Calculated properties

Formula; Space group; Case; Method; Ionization potential [eV]; measured
AuGaS2; Cc; (010) surface, 8.4 Å film; EV93; 5.46; -
HgZnTe2; Pna21; (100) surface, 3.8 Å film; vdW-DF-C09; 5.33; -
Na2LiRhH6; Fm-3m; (110) surface, 7.6 Å thick film; r2SCAN; 5.68; -
HfSn2PtSe8; Cm; sheet, 2 layers; HLE17; 7.20; -
Cs2PdHgCl6; I4/mmm; (100) surface, 14.8 Å thick film; optB88-vdW; 6.04; -
ZnTe; P6422; (11-20) surface, 11.4 Å thick film; PBEsol; 4.74; ZnTe (F-43m): ionisation energy 5.79 eV
Sn2GeSi; P21/m; (010) surface, hydrogen-terminated film, 8.6 Å thick; HSE06; 4.89; -
CsHS2O7; P-1; (001) surface, 8.6 Å thick film; r2SCAN; 7.35; -
CdHgTe2; Pnma; (001) surface, 12.0 Å thick film; WC; 4.73; -
CdO; I4/m; (100) surface, 9.0 Å thick film; PBEsol+D3(BJ); 4.86; -
ramsdellite TiO2; Pnma; (100) surface, 4.7 Å film; MS2; 8.21; TiO2 (anatase, I41/amd): ionisation energy 7.3 eV (valence band maximum relative to vacuum)
CsPb2Cl5; Immm; (100) surface, 6.5 Å thick film; HSEsol; 6.72; -
GaAl3N3As; P3m1; (11-20) surface, 6.5 Å film; HSE03+SOC; 4.89; -
beta-cristobalite-type GeO2; I-42d; (110) surface, 9.0 Å thick film; PBEsol; 8.14; -
CdTe; Pbca; (001) surface, 8.0 Å thick film; HSE06; 5.94; CdTe (F-43m): ionisation energy 5.78 eV
CaSn2S5; Pmmn; sheet, 1 layer; HSE06+D3(BJ); 6.96; -